Zr2BAs (Cmcm) was studied in HSE06, where its min. optical phonon freq. at Γ (imag. as negative) equals 77.75 1/cm.
Ga₃PdPt₂YCa₂ (Amm2) (at 3 GPa) was studied in r2SCAN, where its length of lattice vector a equals 3.882 Å, its lattice constant b equals 12.40 Å, its lattice parameter c equals 7.153 Å, its mass density equals 8.440 g/cm3, its nearest-neighbor distance averaged over all atoms equals 2.742 Å and its avg. NN distance at the Y site (15 neighbors) equals 3.238 Å.
α-V₂Mg₂O₇ (ε_[010] = -1%, uniaxial) was studied in PET-OMAD-S (machine-learned potential), where its elastic strain energy equals 0.473 meV per atom and its σ (uniaxial, tension positive) equals -1.342 GPa.
Au₂TaNb₂ (I4/mmm) (in the Nb₂VAu₂ lattice) was studied in PBEsol, where its computed E_gap equals 0.0 eV.
rhombohedral FeBiO₃ (R3c) (under +5.4% shear between [0001] and [112̄0]) was studied in r2SCAN (remark: doubtful: two programs disagree under PBEsol), where its electron effective mass equals 3.74 m_0.
LaSrN (P4/nmm) was studied in optB88-vdW (remark: without LO-TO splitting), where its ω_max(Γ) equals 400 1/cm.
Within PET-OMat-S (machine-learned potential), Zn₄GeTeSe₄ (I4/m) (remark: without LO-TO splitting) is found to have an ω_max(Γ) of 170 1/cm.
NbSe₂ (P6₃/mmc) (ε_[11̄00] = -1.5%, uniaxial) was studied in r2SCAN+D3(BJ), where its lattice parameter c equals 25.00 Å, its mass density equals 6.464 g/cm3, its nearest-neighbor distance averaged over all atoms equals 2.586 Å, its shortest Nb–neighbor distance in the first coordination shell equals 2.585 Å, its maximum distance from Nb to its first-shell neighbors equals 2.597 Å and its mean lateral strain ε_lat equals 0.335 %. Experimentally, unstrained NbSe2 (4H, P63/mmc) has a = 3.44, c = 25.24 Å (phase reported at Nb excess x 0.05-0.17). Experimentally, unstrained NbSe2 (hexagonal, high-temperature form) has a density of 6.46 g/cm³.
SnIn₂Cu₄Sb (Pm) was studied in r2SCAN, where its formation energy from the elements equals 0.1 eV/atom.
Within rev-vdW-DF2, AsNS₂F₆ (C2/m) (at 8 GPa) is found to have a computed minimum direct band gap of 1.592 eV.
Within LDA, SnGe (Pmma) is found to have a DOS within ~0.4 eV of E_F of 0.112 states/eV per atom, a polycrystalline shear modulus in the Voigt-Reuss-Hill approximation of 29.61 GPa, a Hill Young's modulus E_H of 75.19 GPa, an isotropic Poisson ratio (VRH) of 0.270, an empirically predicted hardness H_V of 4.471 GPa and a speed of sound (longitudinal, polycrystalline) of 4.097 km s⁻¹.
Within PBEsol, Sn₂TeO₅ (P4̄2₁c) is found to have a K_0 of 21 GPa.
Within r2SCAN, CdAu₂GeS₄ (Amm2) is found to have a V/N of 23 Å^3/atom.
BiRu₂O₆ (P3̄1m) (+3% (0001) biaxial strain) was studied in SevenNet-0 (machine-learned potential), where its V/N equals 13 Å^3/atom.
SnGeAs4Te8 (C2/m) was studied in B1WC (remark: doubtful), where its computed E_gap equals 0.5 eV.
Within r2SCAN, Ni5PdGe3 (Amm2) (remark: doubtful: it relaxed to a cell whose proportions differ from the given one's by over 8%) is found to have a computed E_gap of 0.0 eV.
Ni2AgCuIn8 (P422) was studied in optPBE-vdW, where its V/N equals 21 Å^3/atom.
Within HSE06, W2MoCo3 (Pmm2) (+1.2% biaxial strain in the (010) plane) is found to have a V/N of 13 Å^3/atom.
Within r2SCAN, BaSrCdLaTe4 (P2/m) (remark: doubtful: the average over energy may be far from the value at the Fermi level itself, and can even change the other way) is found to have a DOS within ~0.4 eV of E_F of 0.451 states/eV per atom.
Within SCAN, TiSnPt2S8 (C2/m) (-0.8% uniaxial strain along [001]) is found to have a computed E_gap of 0.6 eV.
C₂H₁₆Ga₉N (P2₁) was studied in rVV10 (remark: without LO-TO splitting), where its ω_max(Γ) equals 3010 1/cm.
CsHgTlCl6 (P312) was studied in HSE06, where its formation energy from the elements equals -1.0 eV/atom.
Within EAM (force field), Pd₃Co₂Fe₂ (R3m) is found to have a min. optical phonon freq. at Γ (imag. as negative) of 43.75 1/cm.
Ga₄B₃As₇ (R3m) was studied in r2SCAN, where its V/N equals 19 Å^3/atom.